Simulation summary

We ran r²SCAN+rVV10 on MnSrAsF (P4/nmm, no. 129) and found that its formation energy is -2.2 eV per atom.
When AuSrN (C2/m, no. 12) is calculated with r2SCAN, the crystal density is 7.65 g/cm3, the energy above the convex hull of competing phases is 97 meV/atom, the atomization energy per atom is 3.94 eV per atom and the DOS(E$_F$) is 0.05 per eV per atom.
We ran r²SCAN+rVV10 on Al$_3$SbSe$_4$ (C2/m, no. 12) and found that its crystal density is 3.76 g/cm3 and its atomization energy per atom is 3.91 eV per atom.
When V3CrSiB4 (Pmmn) is calculated with PBE, the bulk modulus B is 261 GPa.
We ran r2SCAN on Ni$_4$ZrB (R3m, no. 160) and found that its volume per atom is 11 A^3/atom.
We ran r²SCAN+rVV10 on NbTiTe$_4$ (P3m1, no. 156) and found that its maximum on-site magnetic moment is 0.65 Bohr magnetons, its spontaneous magnetization is 0.07 T, its magnitude of the spin polarisation P at the Fermi energy is 18 % and its energy of the lowest non-ferromagnetic order relative to the ferromagnetic state is 1 meV per magnetic atom.
When Zn$_2$Au$_4$Pr (I4/mmm, no. 139) is calculated with r2SCAN (remark: 4f moments left out), the magnetization M is 0.0 μB per atom.
We ran r²SCANh on Li$_4$SCl$_2$ (I-42m, no. 121) and found that its formation energy is -1.6 eV per atom.